Compound & Space group & System & Functional & Remark & Result \\
\hline
non-crystalline InGaZnO$_{4}$ with OH, rearranged, then with 3.4 chlorine per nm² replacing OH & - & recoil ejection of Zn from the surface, kick along the outward normal to the Zn atom, which has 3 Zn-O and 1 Zn-Cl bonds to the surface and lies 1.79 Å below the highest atom, 1.16 nm² cell at 0 K, one trajectory after a recoil of 14.59 eV, the departing fragment being the kicked atoms with any ligands that hung on them, less any that have broken away & r2SCAN molecular dynamics & a learned potential made the glass & total on-site magnetic moment of the departing fragment's atoms at 8.22 fs 0.00 Bohr magnetons; total on-site magnetic moment of the departing fragment's atoms at 16.91 fs 0.00 Bohr magnetons; total on-site magnetic moment of the departing fragment's atoms at 24.41 fs 0.00 Bohr magnetons; total on-site magnetic moment of the departing fragment's atoms at 33.41 fs 0.00 Bohr magnetons; total on-site magnetic moment of the departing fragment's atoms at 43.91 fs 0.00 Bohr magnetons; total on-site magnetic moment of the departing fragment's atoms at 54.41 fs 0.00 Bohr magnetons \\
a single Al adatom on Au(111) under 1.5% of biaxial compression & - & - & transition-state theory on RPBE with r2SCAN+rVV10's prefactor & not checked against measurements; only a scale, as the barrier is under 3 kT & rate constant k$_{hop}$(25 °C) per path, easiest direction 2.3e+11 s⁻¹; rate constant k$_{hop}$(100 °C) per path, easiest direction 4e+11 s⁻¹; rate constant k$_{hop}$(250 °C) per path, easiest direction 7.6e+11 s⁻¹; rate constant k$_{hop}$(400 °C) per path, easiest direction 1.1e+12 s⁻¹ \\
the gas-phase dissociative ionization e⁻ + Zn(dmp)2 → Zn(dmp) + dmp⁺ (rearranged) + 2 e⁻ & - & dmp: 3-dimethylaminopropyl & B2GP-PLYP-D3(BJ)//ωB97X-D3(BJ) & not checked against measurements & 0 K thermochemical limit for the reaction 8.23 eV \\
diffusion of the pair of substitutional Cl and a vacancy on Ru sites along the Σ7 (321)[-111] symmetric tilt grain boundary in CsCl-type RuAl & - & - & r2SCAN & not checked against measurements & energy barrier to migration along [$\bar{1}$11] 2.91 eV; energy barrier to migration along [1$\bar{4}$5] 2.91 eV; lowest-direction migration energy relative to bulk 0.62 eV; migration barrier in the easiest direction minus the bulk's, plus the segregation energy -1.72 eV \\
bare WC(0001), ending in W & - & ordered monolayer of the carboxylic acid C19H38O2 (R-COOH → RCOO* + ½ H2, R = octadecyl), Γ = 4.55 molecules nm⁻², 1/cell & rev-vdW-DF2 & this kind of calculation missed its lab check; such tilts were far too large; a carboxylate has bent over, and binds through its carbon too & chain tilt angle from the surface normal 38 deg \\
non-crystalline Ga-Zn oxide of metal composition Ga:Zn = 2:1 & - & Ga atom (bonded to 4 O; to 5 O without the defect; 3.49 Å from the defect) at an O vacancy (charge +2; the missing O was bonded to 2 Ga and 1 Zn; nearest metals Zn at 1.8 Å, Ga at 2.1 Å, Ga at 2.6 Å, Zn at 3.0 Å and Ga at 3.3 Å) & r2SCAN & such values missed their lab check; a learned potential made the glass; the sign means little, as η is near 1 & C_Q(⁷¹Ga) -16.1 MHz; η$_{Q}$ 0.96 \\
dissociation of adsorbed HCOOH into adsorbed COOH and H on CH$_{2}$CHCH$_{2}$-precovered Ru(0001) (2.9 CH$_{2}$CHCH$_{2}$ per nm²) & - & simulation cell of 1.02 nm² in the surface plane & harmonic transition-state theory on rev-vdW-DF2 & this method missed its lab check on clean surfaces' barriers & log10 of the forward rate coefficient in s⁻¹ at 200 °C 10.2; log10 of the forward rate coefficient in s⁻¹ at 300 °C 10.6; log10 of the forward rate coefficient in s⁻¹ at 400 °C 10.9; log10 of the reverse rate constant in s⁻¹ at 300 °C, per site at unit coverages 3.3 \\
w-aluminum nitride & - & germanium-hafnium pair (Ge$_{\mathrm{Al}}$–Hf$_{\mathrm{Al}}$), charge -1, spin 1/2, about Cs symmetry, nucleus: Al with 4 N at 1.86 to 1.90 Å, 3.33 Å from the atom with the most spin, mean of 2 alike & r2SCAN on HSE06 geometries & the sign means little, as η is near 1 & ²⁷Al quadrupolar coupling constant 1.89 MHz \\
bixbyite indium sesquioxide & Ia$\bar{3}$ & molybdenum-nitrogen pair (Mo$_{\mathrm{In}}$–N$_{\mathrm{O}}$), charge +2, on the In site with 6 O at 2.13 to 2.23 Å, atom: N with 1 Mo at 1.75 Å and 3 In at 2.36 to 2.45 Å, part of the defect & r2SCAN ΔSCF & such values missed their lab check & N 1s XPS chemical shift vs. N on the O site (q = -1) 2.64 eV; initial-state component of the N 1s XPS chemical shift, referenced to nitrogen substituting for oxygen in the -1 charge state 2.58 eV; final-state component of the N 1s CLS (vs. N_O with q = -1) 0.06 eV \\
Nb & Im-3m & free-standing 1.17 nm thick (110) film, 5 atomic layers, with 6.4 O atoms/nm² adsorbed in an ordered layer on the top face, 300 K, current along [001] & PBEsol on rescaled r2SCAN geometries & not checked against measurements & Sharvin conductance per unit width with E$_{F}$ shifted by -0.2 eV 21.6 G₀/nm; Sharvin conductance per unit width with E$_{F}$ shifted by -0.1 eV 20.8 G₀/nm; Sharvin conductance per unit width with E$_{F}$ shifted by +0.1 eV 20.0 G₀/nm; Sharvin conductance per unit width with E$_{F}$ shifted by +0.2 eV 19.6 G₀/nm \\
oxygen vacancy near the interface of silicon (111) with SiO$_{2}$ & - & 5.3 Å from interface 1 in a-SiO$_{2}$, coordinated by 2 Si & HSE06 & one site in one model; shallow levels aren't counted & defect charge stable across the Si bandgap 0.00 e \\
initially clean (010) facet of α-phase MoO$_{3}$ with HBr adsorbed to a surface density of 10.8 × 10¹⁴ molecules/cm² & - & lateral cell area of 1.29 nm² & r2SCAN+rVV10 & a rebuilt layer, which a real surface needn't reach; from a provisional projection; the slab may be too thin & average H–O ICOHP of added H bonded to 1 O -8.68 eV; mean ICOBI per H–O bond, added H with 1 O neighbours 0.68 \\